Computed values

Within r2SCAN + SOC, HP2-S₂Si is found to have a r²SCAN bandgap including SOC of 3.18 eV.